First-principles data

orthorhombic MoAlSi (Fdd2, no. 43) by SOGGA -> density of states within about 0.2 eV of the Fermi level 0.600 states/eV per atom
tetragonal Pd₄Se (P4̄2₁c, no. 114), uniaxial strain ∥ [001]: +3.6%, transverse dimensions constant by OFR2 -> density of states within about 0.2 eV of the Fermi level 0.499 states/eV per atom, energy relative to the unstrained cell 10.40 meV/atom, uniaxial stress, positive in tension 5.894 GPa
orthorhombic HfNbPd₄ (Pmmm, no. 47), lattice parameters set to TaNbPd₄ values by hybrid DFT (HSE06) -> density of states within about 0.2 eV of the Fermi level 0.485 states/eV per atom
tetragonal Ti₃Co₂Cu (P4/mmm, no. 123), +3% (001) biaxial strain, out-of-plane dimension fixed by DFT (r2SCAN) (remark: doubtful) -> density of states within about 0.2 eV of the Fermi level 0.618 states/eV per atom, spin polarisation near the Fermi level 31.36 %, largest spin moment on one atom 1.594 μB, energy relative to the unstrained cell 24.01 meV/atom, mean in-plane stress, positive in tension 8.864 GPa
HfGe2 (Cmcm), -1.5% biaxial strain in the (010) plane by DFT (r2SCAN) -> density of states within about 0.2 eV of the Fermi level 0.289 states/eV per atom, energy relative to the unstrained cell 6.478 meV/atom, mean in-plane stress, positive in tension -3.938 GPa
YSi2 (P6/mmm), -0.8% uniaxial strain along [0001] by DFT (r2SCAN) -> density of states within about 0.2 eV of the Fermi level 0.554 states/eV per atom, mean Fermi velocity 7.376 10⁵ m/s, energy relative to the unstrained cell 0.507 meV/atom, uniaxial stress, positive in tension -0.985 GPa
hexagonal Pd₃Ag₃Sn₂ (P6̄m2, no. 187) by WC -> density of states within about 0.2 eV of the Fermi level 0.443 states/eV per atom
rhombohedral GeSi₆C (R3m, no. 160), P = 5 GPa by MS1 -> density of states within about 0.2 eV of the Fermi level 0.029 states/eV per atom
Mn2Co (P-3m1) by DFT (r2SCAN) -> density of states within about 0.2 eV of the Fermi level 0.958 states/eV per atom, spin polarisation near the Fermi level 20.35 %, largest spin moment on one atom 3.773 μB
rhombohedral TaNb₃C₃ (R3m, no. 160) by MS0 -> density of states within about 0.2 eV of the Fermi level 0.319 states/eV per atom
tetragonal MnCuAl₂ (P4/mmm, no. 123) by hybrid DFT (HSE06) -> density of states within about 0.2 eV of the Fermi level 0.254 states/eV per atom, spin polarisation near the Fermi level -28.46 %, largest spin moment on one atom 3.848 μB
tetragonal HfZrMoPt (P4mm, no. 99) by hybrid DFT (HSE06) -> density of states within about 0.2 eV of the Fermi level 0.534 states/eV per atom, mean Fermi velocity 4.744 10⁵ m/s